## SiGe7N16 in R-3
PET-OMat-S (machine-learned potential) results
polycrystalline shear wave velocity: 6.237 km s⁻¹
Debye temperature from elastic constants: 990.5 K

## Cs₂Rb₂HgBi₂ (112̄0) surface in R3̄m, 12.7 Å film
r²SCAN results
calculated band-gap energy: 0.68 eV

## MgRh₂Pt in P4/mmm, point defect V_Rh⁰, 32-atom cell, from the pure elements
r²SCAN results
defect formation enthalpy ΔH_f: 1.43 eV

## Sr₃P₂ (101̄0) surface in P3̄m1, 4.4 Å film
HISS+SOC results
work function Φ: 2.71 eV

## ZnS in Cm, point defect Co_Zn (site 2 of 5), 1 in 15
r²SCAN results
energy of substitution: 1.06 eV

## GaAl₄As₂Sb₃ (010) surface in Cm, 6.3 Å film
r²SCAN results
electron affinity: 4.83 eV

## infinite-layer LaNiO₂, point defect Ga_Ni, 1 in 8
r²SCAN results
lattice parameter a: 3.955 Å
lattice constant c: 3.383 Å
average bond length at the dopant site (4 nearest neighbors): 2.020 Å
atomic volume change ΔΩ/Ω_0: 0.722 %

## Ta5Ti3C8 in R3m
HISS results
N(E) within ~0.4 eV of E_F: 0.222 states/eV per atom

## C14 Laves phase TaCo₂, point defect Hf_Co (site 1 of 2), 1 in 24
HSE06 results
N(E) within ~0.4 eV of E_F: 0.495 states/eV per atom
electron spin polarization in an energy window around E_F: 23.56 %
net spin magnetisation per cell: 46.71 μ_B
maximum local spin moment: 2.184 μ_B

## Cd₄HgS₃Se₂ (010) surface in R3m, 6.3 Å film
HSE06 results
calculated band-gap energy: 2.34 eV

## Ta₄WC₅, slab model of the (100) surface, about 14 Å thick ({211} on the underlying cubic axes), with Nb for the outermost Ta
r²SCAN results
work function Φ: 3.98 eV

## Sc₂MoSi₂ in P4/mbm
MS1 results
N(E) within ~0.2 eV of E_F: 0.523 states/eV per atom

## MoPd₅, slab model of the (101̄0) surface, about 8 Å thick ({11-20} on the underlying hexagonal axes), with Ag for the outermost Pd
WC results
N(E) within ~0.2 eV of E_F: 0.905 states/eV per atom

## Sr₅O₄ in I4/m
r²SCAN+D3(BJ)-ATM results
V/N: 19.9 Å³/atom

## Pd₂In₃ (100) surface in P4/mbm, 3.6 Å film
r²SCAN results
remark: doubtful
N(E) within ~0.2 eV of E_F: 0.575 states/eV per atom

## RhPd (101̄1) surface in P3̄m1, 9.1 Å film
PET-OMat-S (machine-learned potential) results
γ_surf: 1.82 J/m^2

## Zr₆PdSe₂ in P6̄2m
HSE06 results
remark: doubtful: it includes the strain energy of another functional's geometry
E_form: -0.84 eV per atom

## In₅N₂As₃ in Imm2, point defect S_As (site 1 of 2), 1 in 9
PBEsol results
remark: doubtful: it relaxed to a cell whose proportions differ from the given one's by over 8%
N(E) within ~0.4 eV of E_F: 0.138 states/eV per atom

## TlCuHfS₃ (110) surface in Cmcm, 10.6 Å film
sX-LDA results
electron affinity: 3.94 eV

## Hf₄AuGeC₂ in Amm2
r²SCAN results
calculated band-gap energy: 0.00 eV

## Ti₃NbMn₄ in Pmmm
HSE06 results
E_form: 0.56 eV per atom

## HfZr₃Ta₂N₆ in Cm, point defect Cl_N (next to 2 Hf, 2 Ta and 2 Zr), 1 in 18
PBEsol results
energy of substitution: 4.81 eV

## LiBaInCl6 in P312, (11-20) surface, 13.1 Å film
HISS results
ionisation energy: 8.70 eV

## Mg₂Sc₃Pd₄, slab model of the (0001) surface, about 9 Å thick (on the ordered crystal's own axes), with Y for the outermost Sc
SOGGA results
calculated band-gap energy: 0.00 eV